Simulation summary

Ca₃Ag₃Zn₈ (space group Immm), (031) facet | r2SCAN+rVV10 | surface energy σ 1.11 J/m²
Pr₂Zn₃Ge₆ (space group Cmcm) | r2SCAN | mass per unit volume 6.92 g/cm³ | formation energy with respect to competing phases 4 meV/atom | DOS at the Fermi level 0.20 per eV per atom
Ti₆Ga₂C (space group P4/mmm) | r2SCAN | shear modulus μ 81 GPa | elastic modulus 204 GPa
Y₄TiN₅ (space group I4), V(N)⁰ center, N-rich | r2SCAN | E_f 3.74 eV
Ho₃CO₂ (space group C2/c), (101̄) facet | r2SCAN | surface energy σ 1.22 J/m²
GdB₃O₆ (space group C2/c), (001) facet | r2SCAN | ionization potential 6.74 eV
TiIr7 (space group Fm-3m), (110) surface | r2SCAN | E_vac − E_F 4.81 eV
Ca₇Ru₁₆VO₄₈ (space group P3̄1m) | r2SCAN (remark: the magnetic order is undecided) | net spin moment 0.04 μB per atom